Na5(CN2)2 (C2/m) / HSE06 hybrid DFT / calculated band-gap energy: 0.00 eV
BeAl2C2 (P-4m2, tetragonal) / r2SCAN meta-GGA / E_f: -0.11 eV atom⁻¹
Li8Sr2Al2Sb2Se5 (R-3m, rhombohedral), neutral Se vacancy (V_Se) / r2SCAN meta-GGA / net magnetic moment of the vacancy supercell relative to the pristine supercell: 0.00 Bohr magnetons
LuPa3N4 (P4/nmm) / r2SCAN meta-GGA / magnetization M: 0.00 Bohr magnetons per atom
Pt8GaAs(102) (P4/m, tetragonal) / r2SCAN+rVV10 (remark: perhaps lowered by a distortion) / surface energy γ: 1.43 J m⁻²
Zr2As (I4/mmm, tetragonal) / r2SCAN+rVV10 / bulk modulus B: 132 GPa
La2Mg17O20 (Cmcm, orthorhombic) / r2SCAN+U / magnetization M: 0.00 Bohr magnetons per atom
Ag3TaTe4 (P-43m, cubic) / r2SCAN meta-GGA / G: 10 GPa / E: 26 GPa
PbPr2PdO7 (Imma) / r2SCAN meta-GGA / mass density: 7.67 g/cm^3 / ΔE vs. competing phases: 4 meV atom⁻¹
Na3MnO4 (Pmn2_1, orthorhombic), He interstitial (He_i) / r2SCAN meta-GGA (remark: in a cell of 16 atoms) / single-atom helium binding energy in the host: -0.26 eV / volume occupied by a single inserted He atom: 3.0 Å³
Ir3Pt19Cu2Si12 (P-42m), (113) surface / r2SCAN meta-GGA (remark: on the Ir3Pt7Cu2 side of (113), next to Ir) / activation barrier E_a for CH4(ads) dissociation calculated with the r2SCAN functional: 0.48 eV / r2SCAN activation energy for CH4 dissociation from the gas phase: 0.35 eV / CH4 dissociated-state energy with the fragments next to each other (r2SCAN meta-GGA): -0.05 eV / r2SCAN TS energy for CH4 dissociation relative to the gas-phase molecule and clean surface: 0.35 eV
IrPd2Sb3(013) (Pnma, orthorhombic) / r2SCAN meta-GGA / surface energy γ: 0.79 J m⁻²
Na7Pr16MnRu7SiO48 (P-1, triclinic) / r2SCAN+U / G: 63 GPa / E: 162 GPa
InCrNbO7(0001) (P-3, trigonal) / r2SCAN+rVV10 / ionisation energy I at the semilocal level: 9.06 eV / χ (semilocal DFT): 6.38 eV
Cu2Cd3Ge4S12(103) (I-4, tetragonal), alternative termination / r2SCAN meta-GGA (remark: may be polar) / surface energy γ: 0.54 J m⁻²
Ba2Ti2Si3O12 (P2_13, cubic) / HSE06 hybrid DFT / E_f: -3.10 eV atom⁻¹